transition-state theory on rev-vdW-DF2//r2SCAN+rVV10 (no better than guessing on published processes) run on bare Ru(0001) versus methylated amorphous SiO2 (a model of SiOCH), with 2.8 Si-CH3 and 1.4 OH per nm², initial uptake of bis(ethylcyclopentadienyl)ruthenium after the inhibitor 2,2,6,6-tetramethyl-3,5-heptanedione (enol) (100 Pa; a full layer wherever it stays), precursor at 10 Pa (remark: this method missed its lab check on sticking probabilities; first steps on ideal surfaces, not a film's selectivity; one patch of a glass that a learned potential made; the limits are for a further step that takes 1 s or no time; the slab may have a lower form; this approach missed its lab check on selectivity; uptake on Ru(0001) is rough; uptake on SiOCH may be too high) finished: lower estimate of log10 of the relative uptake rate, Ru(0001) vs. SiOCH, at T = 150 °C = 0.9, upper bound on log10 of the uptake-rate ratio, Ru(0001) to SiOCH, at 150 °C = 3.9